Relaxed structures from a DFT study of these cases:
- triisobutylaluminium adsorbed on amorphous Si3N4 with 4.3 NH2 and 4.3 NH per nm²
- the reaction N-H* + Al(iBu)3 → N-Al(iBu)2* + isobutane (Al(iBu)3 = triisobutylaluminium) on amorphous Si3N4 with 4.3 NH2 and 4.3 NH per nm²

They can include metastable forms and reference structures, such as a clean host or a free molecule. Learned potentials proposed many of the starting structures, and made any amorphous part.

A slab (AlC12H83N92Si62), relaxed in r2SCAN+rVV10 with the first 78 atoms held:
250
Lattice="14.8504 0 0 -0.2059 15.6823 0 0 0 32.5" pbc="T T F"
H 13.02 4.703 6
H 5.492 12.544 6
H 11.577 2.737 6.169
H 2.224 5.796 6.18
H 4.048 10.578 6.169
H 9.546 13.637 6.18
H 4.895 0.087 6.398
H 6.408 2.757 6.418
H 12.217 7.928 6.398
H 13.73 10.598 6.418
H 0.223 4.558 6.589
H 7.545 12.399 6.589
H 4.157 3.87 6.727
H 11.479 11.711 6.727
H 0.017 7.137 6.786
H 7.34 14.978 6.786
Si 12.192 3.86 6.898
Si 4.664 11.701 6.898
H 9.923 7.277 7.009
H 2.395 15.118 7.009
H 13.265 0.943 7.178
H 5.736 8.784 7.178
N 12.342 7.451 7.282
N 4.814 15.292 7.282
H 1.965 1.413 7.474
N 8.97 2.868 7.483
N 0.587 4.529 7.536
Si 2.178 5.07 7.478
H 9.287 9.254 7.474
N 1.441 10.709 7.483
N 7.909 12.37 7.536
Si 9.501 12.911 7.478
N 3.631 4.099 7.553
H 8.647 6.42 7.608
H 5.314 6.986 7.606
N 10.953 11.94 7.553
H 1.118 14.262 7.608
H 12.636 14.827 7.606
Si 7.124 2.7 7.714
N 10.98 4.927 7.706
Si 14.446 10.541 7.714
N 3.452 12.768 7.706
N 5.484 6.014 7.828
N 12.807 13.855 7.828
Si 10.975 6.671 7.867
Si 13.918 7.426 7.882
Si 3.447 14.512 7.867
Si 6.389 15.267 7.882
N 8.33 5.551 8.019
N 0.802 13.392 8.019
N 13.073 3.293 8.276
N 5.545 11.134 8.276
N 2.119 1.667 8.433
Si 9.514 4.366 8.401
N 9.441 9.508 8.433
Si 1.986 12.207 8.401
N 6.909 1.189 8.522
Si 13.011 1.568 8.501
N 14.232 9.03 8.522
Si 5.483 9.41 8.501
Si 4.238 5.205 8.708
Si 11.56 13.046 8.708
Si 14.318 4.451 8.774
Si 6.811 5.541 8.783
N 2.79 6.118 8.84
Si 6.79 12.292 8.774
Si 14.133 13.382 8.783
N 10.112 13.959 8.84
Si 9.845 1.893 8.914
N 6.641 3.792 8.904
Si 2.317 9.734 8.914
N 13.964 11.633 8.904
N 11.346 1.037 8.985
N 3.818 8.878 8.985
N 14.023 6.166 9.137
N 6.495 14.007 9.137
N 10.729 7.092 9.543
N 3.201 14.934 9.543
Si 3.141 1.028 9.629
N 14.387 1.17 9.559
Si 0.963 2.193 9.616
Si 10.462 8.867 9.626
N 6.856 9.005 9.567
Si 8.283 10.029 9.619
N 9.876 3.382 9.782
Si 2.899 7.546 9.837
N 2.329 11.232 9.788
Si 10.223 15.386 9.841
N 9.027 0.709 9.891
N 1.497 8.552 9.888
N 4.626 1.685 10.003
Si 5.545 3.096 10.045
N 0.449 3.79 9.993
N 11.943 9.527 9.995
Si 12.861 10.94 10.036
N 7.773 11.627 9.993
Si 7.382 1.09 10.22
Si 14.705 8.929 10.217
N 4.68 4.537 10.343
N 6.435 6.377 10.327
N 11.997 12.376 10.343
N 13.736 14.23 10.315
N 2.151 1.869 10.807
Si 13.812 6.346 10.821
N 9.464 9.688 10.816
Si 6.269 14.188 10.824
Si 14.51 0.035 10.897
Si 6.964 7.877 10.91
N 6.798 2.495 11.099
Si 11.037 6.254 11.082
N 14.092 10.32 11.105
Si 3.491 14.101 11.102
N 6.358 0.116 11.256
N 12.523 5.332 11.279
N 13.683 7.952 11.252
N 4.978 13.168 11.268
Si 10.178 3.413 11.449
Si 5.717 5.363 11.521
N 3.509 7.377 11.457
Si 2.65 11.26 11.452
Si 13.039 13.213 11.51
N 10.835 15.207 11.463
Si 4.923 1.012 11.622
Si 0.705 4.342 11.615
N 0.404 5.979 11.585
Si 12.261 8.865 11.61
Si 8.023 12.178 11.618
N 7.714 13.813 11.591
N 0.897 15.153 11.611
N 9.928 5.103 11.675
N 8.386 7.317 11.688
N 4.175 10.509 11.834
N 2.421 12.937 11.76
N 11.699 2.665 11.875
N 11.085 7.665 12.127
N 3.542 15.513 12.143
N 2.306 4.332 12.237
N 9.624 12.159 12.242
N 13.688 0.752 12.265
Si 11.936 0.936 12.294
Si 2.69 2.666 12.264
N 6.143 8.588 12.275
Si 4.395 8.796 12.28
Si 10.005 10.495 12.272
Si 12.723 3.982 12.399
N 7.16 4.758 12.406
Si 8.525 5.759 12.384
Si 5.208 11.827 12.4
N 14.483 12.598 12.369
Si 0.987 13.63 12.424
N 9.08 2.652 12.514
Si 3.095 5.927 12.535
H 0.572 6.464 12.464
N 1.546 10.488 12.51
Si -0.089 10.916 12.547
Si 10.418 13.758 12.546
H 7.851 14.294 12.474
N 4.339 2.337 12.587
Si 7.442 3.065 12.563
N 14.394 3.478 12.576
N 11.649 10.161 12.595
N 6.871 11.297 12.573
Si 2.136 0.122 12.84
Si 9.496 7.957 12.83
N 4.739 5.646 12.891
N 12.07 13.493 12.898
Si 14.688 1.896 13.226
Si 7.154 9.722 13.237
H 1.956 9.913 13.237
N 1.612 1.708 13.313
H 9.509 2.132 13.273
N 8.937 9.518 13.329
H 12.132 10.458 13.437
H 4.795 2.597 13.456
H 12.406 13.026 13.728
H 5.091 5.273 13.762
N 2.095 6.51 13.799
N 9.445 14.302 13.84
N 11.333 0.889 13.922
N 12.105 4.6 13.895
N 9.224 6.517 13.892
N 3.805 8.776 13.916
N 1.457 14.488 13.876
N 6.752 2.503 14.049
H 10.121 6.033 14.04
N 14.055 10.371 14.035
N 4.796 12.422 13.957
H 3.901 12.869 14.083
H 12.571 5.444 14.21
H 2.242 7.439 14.169
H 9.479 15.243 14.201
H 6.884 1.526 14.28
H 14.141 9.391 14.274
H 11.553 0.027 14.41
H 4.116 7.967 14.444
H 4.17 9.587 14.409
H 8.943 13.644 14.413
H 11.771 1.628 14.464
H 1.757 5.85 14.482
H 2.004 14.116 14.639
H 12.056 3.958 14.677
N 14.013 1.849 14.817
H 6.161 6.687 14.85
N 6.518 9.682 14.84
H 14.302 10.923 14.846
H 5.061 11.867 14.758
H 7.011 3.061 14.855
H 13.964 0.918 15.213
H 9.351 4.027 15.2
H 6.337 8.753 15.204
H 11.5 8.651 15.265
H 14.509 2.44 15.474
H 11.526 6.9 15.507
H 7.119 10.149 15.509
H 6.335 5.128 15.599
C 6.559 6.2 15.753
Al 8.564 6.356 15.793
H 3.822 6.648 15.939
C 11.669 7.861 16.006
H 9.098 8.847 16.042
C 9.454 4.588 16.146
H 9.14 1.821 16.168
H 10.542 4.736 16.245
H 12.714 7.92 16.326
C 9.247 7.991 16.72
H 4.167 5.195 16.866
C 4.271 6.286 16.867
C 5.749 6.664 16.975
H 5.812 7.761 17.039
C 9.497 2.241 17.113
H 10.592 2.219 17.084
C 10.711 8.022 17.185
H 7.909 3.651 17.324
C 9.008 3.68 17.296
H 10.912 10.173 17.286
H 8.604 8.204 17.587
H 3.683 6.677 17.702
H 9.169 1.587 17.926
H 10.88 7.176 17.867
C 11.044 9.307 17.943
H 6.298 5.013 18.264
C 6.31 6.107 18.28
H 12.076 9.314 18.308
H 7.341 6.425 18.44
C 9.494 4.225 18.636
H 10.588 4.204 18.668
H 9.184 5.261 18.784
H 10.381 9.439 18.801
H 5.722 6.433 19.141
H 9.123 3.634 19.477

A slab (AlC12H83N92Si62), relaxed in r2SCAN+rVV10 with the first 78 atoms held:
250
Lattice="14.8504 0 0 -0.2059 15.6823 0 0 0 32.5" pbc="T T F"
H 13.02 4.703 6
H 5.492 12.544 6
H 11.577 2.737 6.169
H 2.224 5.796 6.18
H 4.048 10.578 6.169
H 9.546 13.637 6.18
H 4.895 0.087 6.398
H 6.408 2.757 6.418
H 12.217 7.928 6.398
H 13.73 10.598 6.418
H 0.223 4.558 6.589
H 7.545 12.399 6.589
H 4.157 3.87 6.727
H 11.479 11.711 6.727
H 0.017 7.137 6.786
H 7.34 14.978 6.786
Si 12.192 3.86 6.898
Si 4.664 11.701 6.898
H 9.923 7.277 7.009
H 2.395 15.118 7.009
H 13.265 0.943 7.178
H 5.736 8.784 7.178
N 12.342 7.451 7.282
N 4.814 15.292 7.282
H 1.965 1.413 7.474
N 8.97 2.868 7.483
N 0.587 4.529 7.536
Si 2.178 5.07 7.478
H 9.287 9.254 7.474
N 1.441 10.709 7.483
N 7.909 12.37 7.536
Si 9.501 12.911 7.478
N 3.631 4.099 7.553
H 8.647 6.42 7.608
H 5.314 6.986 7.606
N 10.953 11.94 7.553
H 1.118 14.262 7.608
H 12.636 14.827 7.606
Si 7.124 2.7 7.714
N 10.98 4.927 7.706
Si 14.446 10.541 7.714
N 3.452 12.768 7.706
N 5.484 6.014 7.828
N 12.807 13.855 7.828
Si 10.975 6.671 7.867
Si 13.918 7.426 7.882
Si 3.447 14.512 7.867
Si 6.389 15.267 7.882
N 8.33 5.551 8.019
N 0.802 13.392 8.019
N 13.073 3.293 8.276
N 5.545 11.134 8.276
N 2.119 1.667 8.433
Si 9.514 4.366 8.401
N 9.441 9.508 8.433
Si 1.986 12.207 8.401
N 6.909 1.189 8.522
Si 13.011 1.568 8.501
N 14.232 9.03 8.522
Si 5.483 9.41 8.501
Si 4.238 5.205 8.708
Si 11.56 13.046 8.708
Si 14.318 4.451 8.774
Si 6.811 5.541 8.783
N 2.79 6.118 8.84
Si 6.79 12.292 8.774
Si 14.133 13.382 8.783
N 10.112 13.959 8.84
Si 9.845 1.893 8.914
N 6.641 3.792 8.904
Si 2.317 9.734 8.914
N 13.964 11.633 8.904
N 11.346 1.037 8.985
N 3.818 8.878 8.985
N 14.023 6.166 9.137
N 6.495 14.007 9.137
N 10.729 7.092 9.543
N 3.201 14.934 9.543
Si 3.141 1.027 9.627
N 14.385 1.164 9.567
Si 0.961 2.189 9.619
Si 10.463 8.869 9.628
N 6.861 9.008 9.557
Si 8.285 10.034 9.617
N 9.859 3.39 9.789
Si 2.902 7.545 9.839
N 2.33 11.231 9.782
Si 10.222 15.387 9.84
N 9.025 0.71 9.887
N 1.501 8.552 9.893
N 4.62 1.689 9.995
Si 5.54 3.1 10.037
N 0.455 3.788 9.991
N 11.95 9.524 10.001
Si 12.868 10.937 10.044
N 7.761 11.628 10.003
Si 7.382 1.084 10.216
Si 14.705 8.931 10.219
N 4.676 4.537 10.344
N 6.419 6.388 10.316
N 12.004 12.378 10.344
N 13.758 14.218 10.325
N 2.143 1.849 10.817
Si 13.797 6.348 10.823
N 9.474 9.709 10.806
Si 6.284 14.18 10.825
Si 14.495 0.034 10.908
Si 6.987 7.876 10.897
N 6.768 2.475 11.106
Si 11.019 6.259 11.101
N 14.125 10.337 11.096
Si 3.525 14.095 11.089
N 6.359 0.107 11.247
N 12.506 5.328 11.266
N 13.681 7.959 11.256
N 4.999 13.157 11.278
Si 2.659 11.247 11.436
Si 10.181 3.417 11.453
Si 5.72 5.373 11.511
N 3.519 7.369 11.458
Si 13.05 13.199 11.52
N 10.832 15.218 11.459
Si 4.943 1.027 11.61
Si 0.704 4.344 11.614
N 0.395 5.979 11.586
N 8.427 7.312 11.615
Si 12.245 8.852 11.62
Si 8.025 12.182 11.626
N 7.729 13.819 11.59
N 2.442 12.935 11.732
N 0.867 15.15 11.674
N 11.706 2.666 11.841
N 9.95 5.095 11.759
N 4.181 10.496 11.805
N 11.073 7.67 12.143
N 3.557 15.514 12.123
N 2.306 4.329 12.24
N 9.631 12.171 12.235
N 13.68 0.748 12.278
Si 11.927 0.951 12.284
Si 2.686 2.665 12.27
N 6.164 8.598 12.261
Si 4.414 8.787 12.273
Si 10.019 10.508 12.26
Si 12.737 3.99 12.4
N 7.163 4.754 12.371
Si 8.517 5.787 12.426
Si 5.198 11.801 12.408
N 14.503 12.598 12.4
Si 1.014 13.603 12.393
N 9.076 2.644 12.508
Si 7.441 3.071 12.547
Si 3.102 5.927 12.545
H 0.534 6.459 12.47
N 1.567 10.5 12.518
Si 10.425 13.763 12.537
H 7.881 14.303 12.471
N 4.329 2.328 12.594
N 14.4 3.466 12.565
N 11.666 10.178 12.583
Si -0.076 10.903 12.557
N 6.869 11.322 12.609
Si 2.17 0.138 12.81
Si 9.464 7.962 12.843
N 4.753 5.661 12.899
N 12.069 13.474 12.884
Si 14.682 1.894 13.232
H 9.489 2.073 13.237
Si 7.171 9.723 13.239
H 1.981 9.905 13.229
N 1.611 1.69 13.323
N 8.947 9.55 13.312
H 12.129 10.459 13.442
H 4.795 2.595 13.455
H 5.086 5.186 13.726
N 2.128 6.486 13.832
H 12.433 13.164 13.774
N 9.443 14.331 13.818
N 11.337 0.921 13.921
N 8.991 6.644 13.878
N 3.807 8.787 13.901
N 1.69 14.4 13.895
N 6.741 2.516 14.034
N 12.322 4.597 13.953
N 14.075 10.326 14.032
N 4.678 12.282 13.983
H 11.432 5.06 14.061
H 2.609 13.988 14.083
H 2.183 7.427 14.19
H 14.151 9.333 14.219
H 9.55 15.262 14.192
H 6.853 1.536 14.266
H 3.723 12.095 14.26
H 11.62 0.092 14.436
H 11.735 1.709 14.425
H 1.645 5.833 14.427
H 4.045 7.962 14.44
H 4.176 9.586 14.41
H 9.041 13.667 14.461
H 9.534 6.272 14.642
H 5.29 11.994 14.734
N 14.035 1.891 14.831
H 6.992 3.067 14.845
H 12.55 4.026 14.754
N 6.558 9.602 14.848
H 14.379 10.828 14.859
H 13.379 14.669 14.962
H 6.344 8.653 15.129
H 1.787 11.907 15.101
H 13.784 13.002 15.223
H 13.906 0.977 15.25
H 14.6 2.435 15.473
H 7.187 9.992 15.54
C 13.87 14.001 15.685
Al 1.009 14.214 15.779
H 1.525 9.632 15.867
H 3.023 0.237 16.026
C 1.802 12.387 16.098
H 11.128 13.681 16.074
H 2.872 12.465 16.355
H 1.57 1.002 16.583
H 11.937 12.185 16.555
C 2.141 0.064 16.666
H 12.302 0.237 16.77
C 11.752 13.222 16.85
C 1.676 9.977 16.894
H 0.067 11.388 16.901
C 13.063 13.995 16.992
H 2.753 9.947 17.089
C 1.155 11.404 17.081
H 13.899 0.328 17.528
C 12.778 15.417 17.466
H 1.191 9.268 17.571
H 4.552 0.874 17.8
H 11.176 13.212 17.781
H 13.653 13.495 17.774
C 2.421 15.595 18.113
H 2.878 14.601 18.227
H 3.283 1.96 18.37
C 3.693 0.95 18.47
C 1.363 11.846 18.525
H 12.303 15.428 18.45
H 0.97 12.848 18.7
H 2.432 11.869 18.759
H 0.48 14.962 18.881
C 1.47 0.007 19.102
H 1.014 1.002 19.054
H 0.881 11.164 19.23
H 4.051 0.832 19.497
H 1.596 15.525 20.13

A slab (AlC12H83N92Si62), relaxed in r2SCAN+rVV10 with the first 78 atoms held:
250
Lattice="14.8504 0 0 -0.2059 15.6823 0 0 0 32.5" pbc="T T F"
H 13.02 4.703 6
H 5.492 12.544 6
H 11.577 2.737 6.169
H 2.224 5.796 6.18
H 4.048 10.578 6.169
H 9.546 13.637 6.18
H 4.895 0.087 6.398
H 6.408 2.757 6.418
H 12.217 7.928 6.398
H 13.73 10.598 6.418
H 0.223 4.558 6.589
H 7.545 12.399 6.589
H 4.157 3.87 6.727
H 11.479 11.711 6.727
H 0.017 7.137 6.786
H 7.34 14.978 6.786
Si 12.192 3.86 6.898
Si 4.664 11.701 6.898
H 9.923 7.277 7.009
H 2.395 15.118 7.009
H 13.265 0.943 7.178
H 5.736 8.784 7.178
N 12.342 7.451 7.282
N 4.814 15.292 7.282
H 1.965 1.413 7.474
N 8.97 2.868 7.483
N 0.587 4.529 7.536
Si 2.178 5.07 7.478
H 9.287 9.254 7.474
N 1.441 10.709 7.483
N 7.909 12.37 7.536
Si 9.501 12.911 7.478
N 3.631 4.099 7.553
H 8.647 6.42 7.608
H 5.314 6.986 7.606
N 10.953 11.94 7.553
H 1.118 14.262 7.608
H 12.636 14.827 7.606
Si 7.124 2.7 7.714
N 10.98 4.927 7.706
Si 14.446 10.541 7.714
N 3.452 12.768 7.706
N 5.484 6.014 7.828
N 12.807 13.855 7.828
Si 10.975 6.671 7.867
Si 13.918 7.426 7.882
Si 3.447 14.512 7.867
Si 6.389 15.267 7.882
N 8.33 5.551 8.019
N 0.802 13.392 8.019
N 13.073 3.293 8.276
N 5.545 11.134 8.276
N 2.119 1.667 8.433
Si 9.514 4.366 8.401
N 9.441 9.508 8.433
Si 1.986 12.207 8.401
N 6.909 1.189 8.522
Si 13.011 1.568 8.501
N 14.232 9.03 8.522
Si 5.483 9.41 8.501
Si 4.238 5.205 8.708
Si 11.56 13.046 8.708
Si 14.318 4.451 8.774
Si 6.811 5.541 8.783
N 2.79 6.118 8.84
Si 6.79 12.292 8.774
Si 14.133 13.382 8.783
N 10.112 13.959 8.84
Si 9.845 1.893 8.914
N 6.641 3.792 8.904
Si 2.317 9.734 8.914
N 13.964 11.633 8.904
N 11.346 1.037 8.985
N 3.818 8.878 8.985
N 14.023 6.166 9.137
N 6.495 14.007 9.137
N 10.729 7.092 9.543
N 3.201 14.934 9.543
Si 3.142 1.029 9.628
N 14.389 1.168 9.557
Si 0.964 2.194 9.617
Si 10.462 8.867 9.627
N 6.857 9.005 9.566
Si 8.283 10.031 9.618
N 9.857 3.39 9.783
Si 2.9 7.546 9.839
N 2.329 11.232 9.788
Si 10.224 15.386 9.839
N 9.029 0.712 9.894
N 1.498 8.551 9.889
N 4.628 1.684 10.001
Si 5.546 3.096 10.045
N 0.442 3.789 10.002
N 11.943 9.529 9.993
Si 12.861 10.941 10.036
N 7.775 11.629 9.993
Si 7.383 1.09 10.219
Si 14.703 8.924 10.217
N 4.682 4.538 10.345
N 6.437 6.377 10.325
N 11.998 12.378 10.343
N 13.74 14.231 10.314
N 2.153 1.87 10.805
Si 13.812 6.337 10.825
N 9.465 9.69 10.816
Si 6.27 14.19 10.824
Si 14.515 0.036 10.896
Si 6.968 7.876 10.907
N 6.804 2.496 11.097
Si 11.052 6.254 11.089
N 14.086 10.313 11.109
Si 3.493 14.101 11.1
N 13.68 7.946 11.247
N 6.36 0.118 11.256
N 12.526 5.314 11.274
N 4.98 13.169 11.267
Si 10.185 3.406 11.438
Si 5.726 5.361 11.52
N 3.513 7.375 11.457
Si 2.651 11.26 11.452
Si 13.043 13.214 11.509
N 10.84 15.209 11.46
Si 4.924 1.011 11.62
Si 0.705 4.341 11.625
N 0.406 5.978 11.592
Si 12.265 8.868 11.609
Si 8.025 12.184 11.617
N 7.717 13.818 11.589
N 0.9 15.154 11.613
N 9.968 5.094 11.734
N 8.395 7.31 11.676
N 11.708 2.654 11.806
N 4.177 10.509 11.832
N 2.424 12.937 11.758
N 11.085 7.671 12.122
N 3.546 15.512 12.142
N 2.311 4.331 12.237
N 9.627 12.168 12.242
N 13.692 0.755 12.262
Si 11.942 0.945 12.275
Si 2.697 2.667 12.26
N 6.15 8.589 12.274
Si 4.399 8.795 12.276
Si 10.008 10.505 12.269
Si 12.729 3.958 12.403
N 7.177 4.759 12.402
Si 8.539 5.762 12.393
Si 5.208 11.83 12.399
N 14.488 12.597 12.364
Si 0.99 13.629 12.423
N 9.094 2.662 12.523
Si 3.103 5.924 12.54
H 0.556 6.459 12.475
N 1.548 10.491 12.511
Si -0.089 10.914 12.547
Si 10.426 13.766 12.545
H 7.856 14.299 12.473
N 4.345 2.337 12.583
Si 7.45 3.065 12.558
N 14.4 3.478 12.604
N 11.649 10.166 12.593
N 6.871 11.305 12.57
Si 2.143 0.121 12.841
Si 9.494 7.976 12.815
N 4.75 5.642 12.889
N 12.077 13.498 12.898
Si 14.701 1.881 13.238
H 9.507 2.065 13.232
Si 7.153 9.731 13.233
H 1.956 9.904 13.231
N 1.626 1.708 13.312
N 8.933 9.53 13.324
H 4.812 2.617 13.44
H 12.134 10.47 13.433
H 12.412 13.025 13.725
H 5.107 5.292 13.767
N 2.119 6.495 13.817
N 9.454 14.325 13.833
N 11.338 0.947 13.907
N 9.209 6.553 13.9
N 3.807 8.772 13.911
N 1.462 14.486 13.876
N 6.746 2.506 14.036
N 12.215 4.44 13.977
N 14.05 10.373 14.032
N 4.791 12.427 13.955
H 10.124 6.132 14.084
H 3.894 12.874 14.074
H 2.238 7.427 14.187
H 9.513 15.266 14.19
H 6.833 1.521 14.253
H 11.262 4.256 14.258
H 14.092 9.386 14.257
H 11.585 0.121 14.441
H 11.728 1.741 14.409
H 4.105 7.951 14.428
H 4.185 9.571 14.412
H 8.974 13.673 14.432
H 1.744 5.834 14.479
H 2.004 14.113 14.641
H 12.827 4.159 14.731
N 14.086 1.765 14.846
N 6.509 9.7 14.835
H 14.329 10.901 14.849
H 5.043 11.864 14.755
H 7.023 3.039 14.852
H 6.091 6.773 14.936
H 13.896 0.814 15.139
H 6.336 8.776 15.213
H 9.481 4.022 15.321
H 11.375 8.862 15.282
H 11.567 7.106 15.397
H 14.704 2.177 15.533
H 7.101 10.186 15.5
H 6.236 5.196 15.655
C 6.524 6.252 15.804
Al 8.529 6.387 15.792
C 11.622 8.039 15.963
H 9.019 8.886 16.109
C 9.567 4.709 16.185
H 10.611 5.063 16.157
H 3.863 7.091 16.228
H 12.665 8.165 16.271
H 8.379 2.191 16.552
C 9.209 8.006 16.744
H 10.864 2.366 16.899
H 4.078 5.502 16.957
H 7.29 3.488 17.075
C 4.324 6.564 17.066
C 5.842 6.747 17.092
H 6.049 7.822 17.201
C 10.685 8.056 17.171
C 8.195 2.935 17.336
C 9.402 3.86 17.453
H 10.79 10.198 17.45
H 8.589 8.165 17.639
C 10.653 3.03 17.745
H 10.907 7.166 17.778
H 11.526 3.673 17.886
H 3.854 6.925 17.985
C 10.982 9.287 18.027
H 8.002 2.394 18.265
H 9.237 4.524 18.313
H 6.19 4.984 18.302
C 6.407 6.055 18.331
H 7.492 6.172 18.404
H 12.024 9.313 18.362
H 10.538 2.411 18.639
H 10.34 9.315 18.911
H 5.967 6.456 19.247

A slab (AlC12H83N92Si62), relaxed in r2SCAN+rVV10 with the first 78 atoms held:
250
Lattice="14.8504 0 0 -0.2059 15.6823 0 0 0 32.5" pbc="T T F"
H 13.02 4.703 6
H 5.492 12.544 6
H 11.577 2.737 6.169
H 2.224 5.796 6.18
H 4.048 10.578 6.169
H 9.546 13.637 6.18
H 4.895 0.087 6.398
H 6.408 2.757 6.418
H 12.217 7.928 6.398
H 13.73 10.598 6.418
H 0.223 4.558 6.589
H 7.545 12.399 6.589
H 4.157 3.87 6.727
H 11.479 11.711 6.727
H 0.017 7.137 6.786
H 7.34 14.978 6.786
Si 12.192 3.86 6.898
Si 4.664 11.701 6.898
H 9.923 7.277 7.009
H 2.395 15.118 7.009
H 13.265 0.943 7.178
H 5.736 8.784 7.178
N 12.342 7.451 7.282
N 4.814 15.292 7.282
H 1.965 1.413 7.474
N 8.97 2.868 7.483
N 0.587 4.529 7.536
Si 2.178 5.07 7.478
H 9.287 9.254 7.474
N 1.441 10.709 7.483
N 7.909 12.37 7.536
Si 9.501 12.911 7.478
N 3.631 4.099 7.553
H 8.647 6.42 7.608
H 5.314 6.986 7.606
N 10.953 11.94 7.553
H 1.118 14.262 7.608
H 12.636 14.827 7.606
Si 7.124 2.7 7.714
N 10.98 4.927 7.706
Si 14.446 10.541 7.714
N 3.452 12.768 7.706
N 5.484 6.014 7.828
N 12.807 13.855 7.828
Si 10.975 6.671 7.867
Si 13.918 7.426 7.882
Si 3.447 14.512 7.867
Si 6.389 15.267 7.882
N 8.33 5.551 8.019
N 0.802 13.392 8.019
N 13.073 3.293 8.276
N 5.545 11.134 8.276
N 2.119 1.667 8.433
Si 9.514 4.366 8.401
N 9.441 9.508 8.433
Si 1.986 12.207 8.401
N 6.909 1.189 8.522
Si 13.011 1.568 8.501
N 14.232 9.03 8.522
Si 5.483 9.41 8.501
Si 4.238 5.205 8.708
Si 11.56 13.046 8.708
Si 14.318 4.451 8.774
Si 6.811 5.541 8.783
N 2.79 6.118 8.84
Si 6.79 12.292 8.774
Si 14.133 13.382 8.783
N 10.112 13.959 8.84
Si 9.845 1.893 8.914
N 6.641 3.792 8.904
Si 2.317 9.734 8.914
N 13.964 11.633 8.904
N 11.346 1.037 8.985
N 3.818 8.878 8.985
N 14.023 6.166 9.137
N 6.495 14.007 9.137
N 10.729 7.092 9.543
N 3.201 14.934 9.543
Si 3.139 1.029 9.628
N 14.389 1.168 9.56
Si 0.963 2.195 9.617
Si 10.463 8.867 9.628
N 6.858 9.014 9.563
Si 8.287 10.035 9.614
N 9.863 3.389 9.787
Si 2.902 7.545 9.839
N 2.33 11.233 9.784
Si 10.225 15.387 9.84
N 9.028 0.708 9.889
N 1.501 8.554 9.896
N 4.624 1.684 9.999
Si 5.544 3.096 10.042
N 0.45 3.793 9.996
N 11.946 9.527 10.001
Si 12.866 10.938 10.041
N 7.772 11.632 9.993
Si 7.384 1.087 10.218
Si 14.702 8.927 10.218
N 4.677 4.534 10.345
N 6.409 6.391 10.315
N 12.001 12.377 10.344
N 13.744 14.227 10.317
N 2.15 1.869 10.808
Si 13.8 6.344 10.824
N 9.474 9.713 10.805
Si 6.277 14.189 10.823
Si 14.517 0.033 10.898
Si 6.989 7.871 10.892
N 6.79 2.483 11.097
Si 11.025 6.255 11.098
N 14.111 10.326 11.098
Si 3.493 14.104 11.106
N 6.356 0.113 11.254
N 12.51 5.323 11.267
N 13.68 7.954 11.254
N 4.988 13.171 11.288
Si 10.186 3.412 11.45
Si 2.64 11.256 11.443
Si 5.72 5.369 11.512
N 3.519 7.374 11.462
Si 13.041 13.213 11.514
N 10.842 15.212 11.46
Si 4.929 1.018 11.617
Si 0.706 4.343 11.621
N 0.396 5.978 11.592
N 8.431 7.301 11.595
Si 12.249 8.855 11.618
Si 8.039 12.199 11.605
N 7.727 13.83 11.581
N 0.903 15.15 11.616
N 11.713 2.663 11.837
N 9.955 5.09 11.753
N 4.166 10.491 11.812
N 2.426 12.932 11.761
N 11.075 7.671 12.136
N 3.551 15.513 12.147
N 2.311 4.333 12.241
N 9.633 12.175 12.236
N 13.695 0.746 12.266
Si 11.944 0.949 12.28
Si 2.693 2.666 12.263
N 6.17 8.6 12.271
Si 4.413 8.782 12.276
Si 10.014 10.509 12.261
Si 12.74 3.986 12.403
N 7.162 4.753 12.369
Si 8.519 5.778 12.415
Si 5.197 11.79 12.365
N 14.485 12.596 12.378
Si 0.99 13.626 12.43
N 9.083 2.64 12.507
Si 7.448 3.069 12.546
Si 3.105 5.924 12.55
H 0.528 6.459 12.476
N 1.551 10.504 12.524
Si 10.428 13.771 12.545
H 7.892 14.311 12.463
N 4.343 2.341 12.584
N 14.403 3.464 12.579
N 11.656 10.175 12.59
Si -0.092 10.913 12.551
N 6.87 11.333 12.569
Si 2.144 0.119 12.844
Si 9.463 7.95 12.823
N 4.759 5.674 12.902
N 12.077 13.502 12.904
Si 14.698 1.884 13.228
H 9.5 2.087 13.248
Si 7.189 9.749 13.193
H 1.937 9.847 13.191
N 1.624 1.704 13.316
N 8.924 9.53 13.291
H 4.799 2.586 13.457
H 12.096 10.416 13.472
H 5.099 5.212 13.734
H 12.401 13.01 13.725
N 2.135 6.481 13.841
N 9.425 14.341 13.814
N 11.351 0.921 13.916
N 8.992 6.642 13.857
N 3.811 8.797 13.908
N 1.47 14.483 13.88
N 6.756 2.527 14.043
N 12.319 4.588 13.955
N 14.066 10.346 14.035
N 4.698 12.1 14.008
H 11.424 5.042 14.072
H 3.726 12.372 14.108
H 2.211 7.415 14.211
H 9.557 15.271 14.184
H 6.925 1.565 14.311
H 14.188 9.37 14.277
H 11.634 0.093 14.43
H 11.736 1.714 14.421
H 1.65 5.826 14.432
H 3.956 9.687 14.371
H 4.076 8.038 14.522
H 5.265 12.782 14.5
H 9.088 13.676 14.494
H 2.028 14.11 14.634
H 9.5 6.29 14.654
N 14.055 1.822 14.833
H 6.97 3.124 14.833
H 12.571 4.036 14.762
H 14.268 10.914 14.846
N 6.591 9.777 14.868
H 5.881 10.518 14.921
H 6.097 8.908 15.062
H 13.913 0.879 15.176
H 9.23 11.576 15.178
H 6.769 7.094 15.408
H 14.643 2.303 15.503
H 10.129 10.179 15.668
H 11.286 12.987 15.745
C 9.427 10.936 16.052
H 7.288 12.882 16.114
H 8.134 5.266 16.294
H 12.129 11.521 16.267
H 6.407 4.884 16.445
C 6.865 7.021 16.503
H 8.927 7.644 16.547
Al 7.755 9.94 16.541
H 5.605 13.251 16.541
C 11.471 12.331 16.601
C 7.203 5.556 16.788
H 4.722 6.692 16.784
C 6.635 13.242 16.916
C 7.97 7.987 16.962
H 5.208 8.391 16.956
C 5.516 7.358 17.141
C 10.156 11.749 17.126
H 6.909 14.277 17.142
H 5.448 10.794 17.389
H 9.523 12.596 17.422
H 12.004 12.909 17.363
C 6.477 10.874 17.784
H 7.332 5.396 17.863
H 8.079 7.879 18.053
H 11.002 10.017 18.107
C 6.718 12.344 18.149
H 5.575 7.248 18.228
C 10.411 10.9 18.369
H 7.731 12.436 18.561
H 6.448 10.287 18.714
H 9.473 10.548 18.808
H 4.715 12.773 18.852
H 10.954 11.452 19.14
C 5.745 12.848 19.216
H 5.932 13.892 19.482
H 5.818 12.247 20.124
